Calculated properties

## Ba₂TiSnO₆ (No. 123), on the lattice of Pb2TiSnO6
DFT (PBEsol) results
remark: without LO-TO splitting
maximum zone-center phonon frequency (no LO-TO splitting): 752 cm⁻¹

## TiNbN2 (P4/mmm), +0.75% biaxial strain in the (001) plane
PET-MAD-S 1.6 (machine-learned potential) results
average volume per atom: 10.3 Å^3/atom

## WMoS4, sheet
HSEsol results
electron affinity (EA): 4.09 eV

## In₄Ga₂As₃Sb₃ (No. 5), +1.2% uniaxial strain along [001]
DFT (r2SCAN) results
largest Ga–ligand distance in the first coordination shell: 2.671 Å
mean transverse strain ε_trans: -0.375 %

## RbInZr₂O₆ (No. 121)
revPBE results
direction-averaged hole mass mh (harmonic mean): 1.482 m_e

## GeSiN2O (Cm), -1.5% biaxial strain in the (001) plane
CHGNet 0.3.0 (machine-learned potential) results
strain energy per atom: 3.481 meV per atom
average in-plane stress (tensile positive): -2.729 GPa

## In₃GaSe₂S₂ (No. 156), -2% biaxial strain in the (0001) plane
PBEsol+D3(BJ) results
direction-averaged hole mass mh (harmonic mean): 0.242 m_e

## HfWO₄ (No. 4), +3.6% uniaxial strain along [100], other dimensions held
DFT (r2SCAN) results
strain energy per atom: 15.88 meV per atom
applied uniaxial stress (σ > 0 for tension): 13.13 GPa

## ZrS₂ (No. 164)
r2SCAN+rVV10 results
average volume per atom: 22.8 Å^3/atom

## Tm4Tb2Ni2Ga (Immm)
DFT (PBE) results
heat of formation: -0.38 eV per atom

## HfZrSi₂O₈ (No. 119), +4.5% biaxial strain in the (001) plane, other dimensions held
DFT (PBEsol) results
average nearest-neighbor distance ⟨dNN⟩: 1.762 Å
smallest first-neighbour distance of zirconium: 2.247 Å
largest Zr–ligand distance in the first coordination shell: 2.257 Å

## Pb₆CdZnSe₈ (No. 10)
DFT (PBE) results
average volume per atom: 28.1 Å^3/atom

## InSe, sheet
DFT (PBEsol) results
calculated band gap: 1.40 eV

## TeN₂ (No. 194), on the lattice of WN2
DFT (PBE) results
N(E) within ~0.2 eV of EF: 0.314 states/eV per atom

## ZrSi₃C₂Ge₂ (No. 160)
DFT (PBEsol) results
calculated band gap: 0.00 eV

## ZrGeSi₄N₈ (No. 6), +3% uniaxial strain along [001]
GFN1-xTB (tight binding) results
strain energy per atom: 4.080 meV per atom
applied uniaxial stress (σ > 0 for tension): 3.583 GPa

## TaSiCSn (No. 156)
DFT (PBE) results
N(E) within ~0.4 eV of EF: 0.647 states/eV per atom

## HfZrTi₂O₈ (No. 12), -2.25% uniaxial strain along [001]
CHGNet 0.3.0 (machine-learned potential) results
average volume per atom: 11.8 Å^3/atom

## CdSn₂Se₂Te (No. 15), C2 order with 56% unlike pairs
rev-vdW-DF2 results
polycrystalline longitudinal sound velocity: 3.403 km/s
speed of sound (shear waves, polycrystal): 1.904 km/s
Debye temperature derived from elastic moduli: 205.8 K

## WTeSe, sheet
DFT (PBE) results
softest optical mode frequency at q = 0 (negative if unstable): 135.9 cm⁻¹

## h-BN (P63/mmc), -1% biaxial strain in the (0001) plane
DFT (PBE) results
effective mass of electrons: 0.51 m_e

## Cd₂SSe (No. 8), -1% biaxial strain in the (100) plane
DFT (PBE) results
direction-averaged hole mass mh (harmonic mean): 0.245 m_e
strain energy per atom: 1.234 meV per atom
average in-plane stress (tensile positive): -0.645 GPa

## MgBi₂TiO₆ (No. 148)
MACE-MPA-0 (machine-learned potential) results
heat of formation: -2.21 eV per atom

## BaPbSn2O6 (P42/mcm)
HSE06@PBE results
calculated band gap: 2.25 eV